## wurtzite GaN (space group P63mc), B on Ga's site next to a vacancy of Ga, charge 0, C1 symmetry, local vibrational mode: the 2nd highest of 6
RPBE at r2SCAN's lattice results
remark: the ground state's spin is unsure; may lie within the host's longitudinal optical band
harmonic wavenumber: 755 cm-1

## diamond-cubic Ge (space group Fd-3m), B on Ge's site next to P on Ge's site, at the measured lattice, charge 0, C3v symmetry, local vibrational mode: the highest of 4, 2-fold degenerate
DFT-r2SCAN results
harmonic wavenumber: 522 cm-1
harmonic wavenumber (64-site cell, one k-point): 531 cm-1
harmonic wavenumber (¹⁰B in place of ¹¹B at the defect's B): 545 cm-1

## 2H-Se2W, P substitutional on Se, 2H polytype, at the measured lattice, charge 0, C3v symmetry, local vibrational mode: the highest of 2, 2-fold degenerate
RPBE results
harmonic wavenumber: 354 cm-1

## β-Si3N4(0001) covered with NH2 (6.0 nm⁻²) and NH (6.0 nm⁻²), band of the N-C stretch of CH2 bonded to C and N (mixed with the C-C stretch of CH3 bonded to C; rock of CH3 bonded to C; the lower in wavenumber of 2 such; one mode per cell) at the reacting site after the step N-H* + Hf(NEtMe)4 → N-Hf(NEtMe)3* + HNEtMe, A_cell = 1.5 nm²
DFT-PBEsol results
remark: such values missed their lab check in r2SCAN+rVV10; the product may have lower forms
harmonic wavenumber: 869 cm-1

## AlN, H interstitial adjacent to a Ga substitutional on Al, charge -1, Cs symmetry, local vibrational mode: the highest of 3
RPBE at r2SCAN's lattice results
harmonic wavenumber: 1655 cm-1

## otherwise H-covered Si(110), band of the antisymmetric deformation of SiH3 bonded to Si (2 modes per cell) at the reacting site after the step Si2H6(g) → Si2H5* + H* (at two bonded surface atoms (bare Si and bare Ge)), 1.3 nm² cell
DFT-PBEsol results
remark: the product may have lower forms
harmonic wavenumber (intensity-weighted mean): 887 cm-1

## OH-terminated α-cristobalite SiO2(101) with 4.9 single Si-OH groups per nm², band of the free N-H stretch of hydrogen-bonded NH2 bonded to Mo (one mode per cell) at the reacting site after the step O-MoOCl3* + NH3 → O-MoOCl2(NH2)* + HCl (earlier: MoOCl4 binds at O-H and loses Cl as HCl), A_cell = 1.6 nm²
DFT-PBEsol results
remark: such values missed their lab check in r2SCAN+rVV10; the product may have lower forms
harmonic wavenumber: 3455 cm-1

## AsGa, C substitutional on As adjacent to an As-on-Ga antisite, charge 0, C3v symmetry, local vibrational mode: the highest of 2, 2-fold degenerate
PBEsol at r2SCAN's lattice results
harmonic wavenumber (64-site cell, one k-point): 505 cm-1

## C (space group Fd-3m), C self-interstitial adjacent to a substitutional Si dopant, charge +1, C1 but nearly Cs symmetry, local vibrational mode: the highest of 3, mainly a stretch of C-C
PBEsol at r2SCAN's lattice results
harmonic wavenumber: 1876 cm-1

## hydroxylated monoclinic ZrO2(001), with 7.5 bridging OH per nm², band of the bend of OH bonded to two Zr (the 2nd highest in wavenumber of 3 such; 3 modes per cell) at the reacting site before the step O-H* + MoO2Cl2 → O-MoO2Cl* + HCl, 1.1 nm² cell
r2SCAN+rVV10 results
remark: such values missed their lab check in r2SCAN+rVV10
harmonic wavenumber (intensity-weighted mean): 696 cm-1
harmonic wavenumber with D in place of H: 532 cm-1

## hydroxylated α-Al2O3(0001) (15.3 bridging OH/nm²), band of the symmetric Si-Cl stretch of Cl bonded to Si (mixed with the motion of the slab's own bonds; skeletal bend at Al bonded to six O; one mode per cell) at the reacting site after the step O-H* + Si(nPr)Cl3 → O-Si(nPr)Cl2* + HCl, A_cell = 1.4 nm²
rev-vdW-DF2 results
remark: such values missed their lab check in r2SCAN+rVV10; the product may have lower forms; less sure, as it couples to atoms that were held
harmonic wavenumber: 421 cm-1

## Ru(0001) with no preadsorbed species, band of the C-C stretch of CH bonded to two C, Pt and Ru (mixed with the bend of CH bonded to two C, Pt and Ru; C-C stretch of C bonded to three C and Pt; the higher in wavenumber of 2 such; one mode per cell) at the reacting site after the step Pt(MeCp)Me3 → C9H15Pt* + H* (Pt(MeCp)Me3 dissociates at a C-H bond of the ring's methyl), A_cell = 1.0 nm²
DFT-PBEsol results
remark: such values missed their lab check in r2SCAN+rVV10; the product may have lower forms
harmonic wavenumber: 1243 cm-1